DFT results

orthorhombic LaCu4Si2 (#65) was studied in DFT (r2SCAN), where its formation energy equals -0.4 eV/atom.

Within r2SCAN+U, LiNi2F6 (R3) is found to have a formation energy of -2.3 eV/atom.